| compound | symmetry | case | theory | remark | E_surf [J/m²] |
|---|---|---|---|---|---|
| FeCo4SiB2 | I4/mcm | (001) surface | DFT (r2SCAN) | - | 2.18 |
| (211)-oriented CaAg2S2 surface | #141 | - | DFT (r2SCAN) | - | 0.55 |
| TeO2 | I-42d | (312) surface | r2SCAN+rVV10 | - | 0.50 |
| BaCaAu2As2 | Pnnm | (010) surface | r2SCAN+rVV10 | - | 0.86 |
| (11-21)-oriented TiNiSi surface | #189 | - | DFT (r2SCAN) | - | 2.19 |
| (331)-oriented Pd2HgPb surface | #225 | - | DFT (r2SCAN) | - | 0.73 |
| (11-26)-oriented FeSiP3O11 surface | #167 | - | r2SCAN+U | may be polar | 1.40 |
| (111)-oriented Sc3HfH8 surface | #139 | - | DFT (r2SCAN) | - | 1.35 |
| LiMo4Co5Ge5 | I-4 | (001) surface, no spin | r2SCAN+rVV10 | may be polar | 2.82 |
| (010)-oriented AgSbSe surface | #2 | - | r2SCAN+rVV10 | - | 0.40 |
| NbO(PO4) | #119 | (001)-oriented surface | DFT (r2SCAN) | - | 1.00 |
| (201)-oriented K2Mn7Fe4O20(OH)2 surface | #12 | - | r2SCAN+U | - | 0.91 |